[r²SCAN ΔSCF] InP, Mg–Sn defect pair (Mg_In–Sn_In), charge 0, atom: Sn with 4 P at 2.50 to 2.53 Å, part of the defect (remark: such values missed their lab check, which had only other elements; one k-point can split like atoms by about 0.3 eV): Sn 3d core-level shift with respect to Sn_In in the +1 charge state = -0.27 eV, initial-state contribution to the Sn 3d core-level shift relative to substitutional Sn on the In site in charge state +1 = -0.28 eV, final-state component of the Sn 3d CLS (vs. Sn_In with q = +1) = 0.01 eV
[PBEsol ΔSCF on r²SCAN geometries] quartz (SiO2) [P3221], Sn–K defect pair (Sn_Si–K_i), charge +1, atom: Sn with 4 O at 1.90 to 1.94 Å, part of the defect (remark: such values missed their lab check, which had only other elements): Sn 3d core-level shift with respect to Sn_Si in the 0 charge state = 1.02 eV
[HSE06 ΔSCF on r²SCAN geometries] m-HfO2, S–Sn defect pair (S_O–Sn_Hf), charge 0, on the O site with 3 Hf at 2.04 to 2.14 Å, atom: Sn with 5 O at 2.01 to 2.20 Å and 1 S at 2.31 Å, part of the defect (remark: such values missed their lab check, which had only other elements): Sn 3d core-level shift with respect to Sn_Hf in the 0 charge state = -0.25 eV
[HSE06 ΔSCF on r²SCAN geometries] Si, Pt–Sn defect pair (Pt_Si–Sn_Si), charge +2, atom: Sn with 3 Si at 2.55 to 2.56 Å and 1 Pt at 2.59 Å, part of the defect (remark: such values missed their lab check, which had only other elements; one k-point can split like atoms by about 0.3 eV; less sure, as charge may have moved towards the hole): Sn 3d core-level shift with respect to Sn_Si in the 0 charge state = 0.89 eV